{"formula": "ThPS", "sg": "P4/nmm", "case": "(001) surface, ending in S over Th", "xc": "r²SCAN", "E_vac − E_F [eV]": 3.8}
{"formula": "Al2GaIr2NiZr3", "sg": "Amm2", "case": "(011)-oriented surface, terminated by a half layer of Ga, with ZrNiAl beneath", "xc": "r²SCAN", "E_vac − E_F [eV]": 4.3}
{"formula": "InSc2Se", "sg": "P6_3/mmc", "case": "(0001)-oriented surface, Sc-terminated, with Se beneath", "xc": "r²SCAN", "E_vac − E_F [eV]": 3.9}
{"formula": "TaGa5La3O14", "sg": "P321", "case": "(10-11)-oriented surface, terminated by 2 O, with La beneath", "xc": "r²SCAN", "E_vac − E_F [eV]": 3.0}